Computed values

According to r2SCAN+rVV10 with HSE06 band edges, Al on Zn's site in MgCdZn2Se4 (I-42m) (in the growth that favours it most) has a formation energy with Fermi level in mid gap of -0.35 eV.
According to r2SCAN with HSE06 band edges, Zn on Ag's site in Ag2Zn3F8 (C2/m) (in the growth that favours it most) (remark: further charges may be stable) has a formation energy with Fermi level in mid gap of 1.14 eV.